At the r²SCAN level, a complex of S with a Si dangling bond (back-bond atoms: Ge, O, Si) near the interface of HfO2/SiO2 on Si0.75Ge0.25(001) held at the in-plane lattice constant of Si (0.6 Å beneath interface 1 in Si0.75Ge0.25, upper (001) Si0.75Ge0.25–SiO2 interface) (remark: one site in one model; one charge is only metastable; a lower structure may be missing; the passivant also bonds to other atoms; the defect moves or rebonds away from this site; the same calculation in HSE06 missed its lab check) shows a Fermi level position above the Si0.75Ge0.25 VBM where the stable charge state changes between +1 and 0 of -0.02 eV. According to TASK, the H interstitial at the interface of coherently strained Si0.75Ge0.25 on Si(001) (8.3 Å deep in Si0.75Ge0.25 from interface 1, bonded to 2 Si in the +1 charge state and to 1 Si in the -1 state) (remark: one site in one model; the same calculation in HSE06 missed its lab check) has a Fermi level position above the Si0.75Ge0.25 VBM where the stable charge state changes between +1 and -1 of 0.34 eV. According to TASK, a Si vacancy near the interface of SiO2 on Si0.75Ge0.25(001) strained to Si (0.6 Å into the Si0.75Ge0.25 from interface 2, at a site bonded to 2 O + 2 Si) (remark: one site in one model; a metastable level in HSE06; includes a wider rearrangement of the stack; not converged with the cell's size; the same calculation in HSE06 missed its lab check) has a Fermi level position above the Si0.75Ge0.25 VBM where the stable charge state changes between -1 and -2 of 0.60 eV.